| Compound | Space group | System | Method | Cell volume per atom [A^3/atom] |
|---|---|---|---|---|
| Nb4Mn3Fe | Pmmm, #47 | (010) biaxial strain, ε = -1.6% | PET-OMat-S (machine-learned potential) | 14.3 |
| Y4Ag2ZnGa | R-3m, #166 | - | DFT-r2SCAN | 23.4 |